Calculated properties

1. isolated slab with 6 metal-atom layers built from bulk P21/c HfO$_2$ in the (010) orientation, with 2 NH3 taken up on each face per 26 Å² cell: HSE06 on r2SCAN+rVV10 geometries (remark: this method missed its lab check; sensitive to the arrangement of H; the k-mesh can miss a band edge) ionisation potential from the bulk valence band maximum averaged over the two faces 5.38 eV
2. isolated slab with 8 metal-atom layers built from bulk P21/c ZrO$_2$ in the (001) orientation, with 2 × (O replaced by 2 F) on each face per 27 Å² cell: HSE06 on r2SCAN+rVV10 geometries (remark: not checked against measurements; the k-mesh can miss a band edge) mean IE of the two faces 10.24 eV, E$_{ea}$ averaged over the two sides 4.91 eV, theoretical electronic band gap (counting any surface states) 5.33 eV
3. isolated slab with 6 metal-atom layers built from bulk P21/c Hf$_{0.5}$Zr$_{0.5}$O$_2$ in the (011) orientation, Hf and Zr in alternate planes, bare: r2SCAN+rVV10 (remark: the same calculation in HSE06 missed its lab check; the k-mesh can miss a band edge) ionisation potential from the bulk valence band maximum averaged over the two faces 6.31 eV